optB88-vdW run on orthorhombic CdHg2ZnS4 (No. 40) finished: hole eff. mass (directional harmonic avg.) = 0.144 m_0